Calculated properties

1. ZrHf2S2Se4 (No. 156): PET-OMat-S+D3(BJ) (machine-learned potential) softest optical mode frequency at q = 0 (negative if unstable) 22.38 cm⁻¹
2. HgZn3STe3 (No. 160), lattice fixed to that of HgCd3STe3: GGA-PBEsol softest optical mode frequency at q = 0 (negative if unstable) 18.15 cm⁻¹
3. PbAgBi (P63mc): HISS softest optical mode frequency at q = 0 (negative if unstable) 30.15 cm⁻¹
4. Mg2BeHgZn2Te6 (No. 5), [100], [010] shear strain component = +6.75%: r2SCAN meta-GGA softest optical mode frequency at q = 0 (negative if unstable) 34.82 cm⁻¹, direction-averaged optical dielectric constant 7.305, directionally averaged long-wavelength refractive index 2.703
5. HfSc3Ni2 (No. 42): HSEsol softest optical mode frequency at q = 0 (negative if unstable) 82.57 cm⁻¹
6. BaSrZn4 (No. 71): r2SCAN meta-GGA softest optical mode frequency at q = 0 (negative if unstable) 40.33 cm⁻¹
7. La2RhAuC (P4/mmm): PET-MAD-S 1.6 (machine-learned potential) softest optical mode frequency at q = 0 (negative if unstable) 21.20 cm⁻¹
8. AgCd2GaTe4 (No. 121), -0.5% equibiaxial strain in (001): PET-OMAD-S (machine-learned potential) softest optical mode frequency at q = 0 (negative if unstable) 36.61 cm⁻¹
9. Na2CaHfTe4 (P2/m), -2.4% biaxial strain in the (001) plane: r2SCAN meta-GGA softest optical mode frequency at q = 0 (negative if unstable) 51.48 cm⁻¹
10. Zn3Ge5 (R-3m): MACE-MPA-0 (machine-learned potential) (remark: doubtful: it relaxed to a cell whose proportions differ from the given one's by over 8%) softest optical mode frequency at q = 0 (negative if unstable) -60.48 cm⁻¹
11. Cd4S3Te (No. 8): N12 softest optical mode frequency at q = 0 (negative if unstable) 33.67 cm⁻¹
12. CsPS3 (Immm): GGA-PBEsol softest optical mode frequency at q = 0 (negative if unstable) 32.45 cm⁻¹